Simulation summary

Compound & Case & Functional & Remark & Thermochemical threshold E$_{th}$(0 K) [eV] \\
\hline
gas-phase dissociative electron attachment e⁻ + GaMe2(SiMe3) → GaMe2⁻ + SiMe3 & - & ωB97M-V//ωB97X-D3(BJ) & not checked against measurements & 2.00 \\
the gas-phase ion-pair formation e⁻ + Al(OEt)2 → Al(OEt)⁺ + OEt⁻ + e⁻ & - & ωB97M-V//ωB97X-D3(BJ) & not checked against measurements & 9.65 \\
the gas-phase ion-pair formation e⁻ + MoO2Cl → MoO2⁺ + Cl⁻ + e⁻ & - & PBE0-D3(BJ)//ωB97X-D3(BJ) & not checked against measurements & 9.69 \\
the gas-phase dissociative ionization e⁻ + SiMeBr2 → SiMeBr⁺ + Br + 2 e⁻ & - & PBE0-D3(BJ)//ωB97X-D3(BJ) & not checked against measurements & 11.16 \\
the gas-phase dissociative ionization e⁻ + SnMe2(CF3) → SnMe2 + CF3⁺ + 2 e⁻ & - & B2GP-PLYP-D3(BJ)//ωB97X-D3(BJ) & not checked against measurements & 10.70 \\
the gas-phase ion-pair formation e⁻ + FeOF2 → FeOF⁺ + F⁻ + e⁻ & - & CCSD(T)//ωB97X-D3(BJ) & not checked against measurements; some of this molecule's thresholds have a large triples correction; a ground state's spin is unsure; spin-contaminated & 10.97 \\
dissociative electron attachment to gas-phase CF$_3$CH$_2$OCF$_2$CHF$_2$ producing CHF$_2$CF$_2$OCH$_2$⁻ and CF$_3$ & parent molecule: 1,1,2,2-tetrafluoroethyl 2,2,2-trifluoroethyl ether & ωB97M-V//ωB97X-D3(BJ) & not checked against measurements & 3.02 \\
gas-phase negative ion formation via e⁻ + RuBr$_3$ → RuBr$_2$ + Br⁻ & - & CCSD(T)//ωB97X-D3(BJ) & not checked against measurements & -1.31 \\
gas-phase dissociative electron attachment e⁻ + allyl → C2H3 + CH2⁻ & parent molecule: allyl radical & CCSD(T)//ωB97X-D3(BJ) & not checked against measurements & 4.62 \\
process NbF$_2$Cl(g) + e⁻ → NbF$_2$(g) + Cl⁺(g) + 2e⁻ & - & r2SCAN-D4//ωB97X-D3(BJ) & not checked against measurements & 17.46 \\
gas-phase dissociative electron attachment e⁻ + 1,4-C6H4(NH2)2 → C6H6N (SMILES Nc1cc[c]cc1) + NH2⁻ & parent molecule: 1,4-diaminobenzene & PBE0-D3(BJ)//ωB97X-D3(BJ) & not checked against measurements & 3.82 \\
gas-phase ion-pair formation e⁻ + GaH2Et → GaH2⁻ + C2H5⁺ + e⁻ & - & ωB97M-V//ωB97X-D3(BJ) & not checked against measurements & 9.81 \\
formation of the As(O)H⁺/O⁻ ion pair (cation rearranged) in electron collisions with free AsO$_2$H molecules & - & CCSD(T)//ωB97X-D3(BJ) & not checked against measurements & 10.55 \\
gas-phase electron–MoOF$_2$ collision process yielding the MoF$_2$⁺ fragment ion, a neutral O atom and 2 free electrons & - & CCSD(T)//ωB97X-D3(BJ) & not checked against measurements; some of this molecule's thresholds have a large triples correction & 15.71 \\
gas-phase dissociative electron attachment e⁻ + GeMeF3 → GeMeF2 + F⁻ & - & CCSD(T)//ωB97X-D3(BJ) & not checked against measurements & 2.31 \\
dissociative electron attachment to gas-phase AsH$_2$Cl yielding AsH$_2$⁻ + Cl & - & ωB97M-V//ωB97X-D3(BJ) & not checked against measurements & 1.94 \\
the gas-phase ion-pair formation e⁻ + TeH(SiH3) → Te(SiH3)⁺ + H⁻ + e⁻ & - & PBE0-D3(BJ)//ωB97X-D3(BJ) & not checked against measurements & 10.59 \\
electron-impact ion-pair formation from gas-phase Ir(SiH$_3$)(CO) producing Ir(SiH$_3$)⁻ and CO⁺ & - & ωB97M-V//ωB97X-D3(BJ) & not checked against measurements & 14.61 \\
the gas-phase dissociative ionization e⁻ + CH2=C=CH2 → CH2C≡CH⁺ + H + 2 e⁻ & parent molecule: allene & B2GP-PLYP-D3(BJ)//ωB97X-D3(BJ) & this method's mean absolute error is over its lab check's limit & 12.35 \\
gas-phase dissociative electron attachment e⁻ + Te(NH2)(NEtMe) → Te(NH2) + NEtMe⁻ & - & CCSD(T)//ωB97X-D3(BJ) & not checked against measurements & 1.29 \\
the gas-phase dissociative electron attachment e⁻ + FeCpCl(CO) → FeCp(CO) + Cl⁻ & - & ωB97M-V//ωB97X-D3(BJ) & not checked against measurements; a ground state's spin is unsure & -0.14 \\
the gas-phase dissociative electron attachment e⁻ + Ga(hfac) → Ga⁻ + hfac & hfac: hexafluoroacetylacetonato & ωB97M-V//ωB97X-D3(BJ) & not checked against measurements; an atom's spin-orbit lowering may be too small & 4.40 \\
gas-phase dissociative electron attachment e⁻ + AgCl(CNMe) → AgCl⁻ + CNMe & CNMe: methyl isocyanide & ωB97M-V//ωB97X-D3(BJ) & not checked against measurements & 0.12 \\
gas-phase ion-pair formation e⁻ + Co(MeCp)(CO) → Co(CO)⁺ + MeCp⁻ + e⁻ & - & B2GP-PLYP-D3(BJ)//ωB97X-D3(BJ) & not checked against measurements; spin-contaminated & 8.99 \\
gas-phase ion-pair formation e⁻ + Pd(allyl)H → PdH⁻ + allyl⁺ + e⁻ & - & r2SCAN-D4//ωB97X-D3(BJ) & not checked against measurements & 9.22 \\
gas-phase ion-pair formation e⁻ + MoCp(CO)2(NO) → MoCp(CO)(NO)⁻ + CO⁺ + e⁻ & - & PBE0-D3(BJ)//ωB97X-D3(BJ) & not checked against measurements & 14.76 \\
the gas-phase ion-pair formation e⁻ + TiOBr2 → TiOBr⁺ + Br⁻ + e⁻ & - & ωB97M-V//ωB97X-D3(BJ) & not checked against measurements & 8.53 \\
process C$_2$F$_3$Br(g) + e⁻ → C$_2$F$_3$(g) + Br⁺(g) + 2e⁻ & parent molecule: bromotrifluoroethylene & PBE0-D3(BJ)//ωB97X-D3(BJ) & - & 15.22 \\
gas-phase negative ion formation via e⁻ + RuFCl → RuF + Cl⁻ & - & CCSD(T)//ωB97X-D3(BJ) & not checked against measurements & 0.84 \\
process VCl$_4$(g) + e⁻ → VCl$_3$(g) + Cl⁺(g) + 2e⁻ & - & ωB97M-V//ωB97X-D3(BJ) & not checked against measurements & 15.82 \\
reaction FeO(g) + e⁻ → Fe⁺(g) + O⁻(g) + e⁻ & - & PBE0-D3(BJ)//ωB97X-D3(BJ) & not checked against measurements; the double hybrid and the other functionals disagree; a ground state's spin is unsure & 10.43 \\
gas-phase dissociative ionization e⁻ + InH(OiPr) → In(OiPr) + H⁺ + 2 e⁻ & - & PBE0-D3(BJ)//ωB97X-D3(BJ) & not checked against measurements & 14.52 \\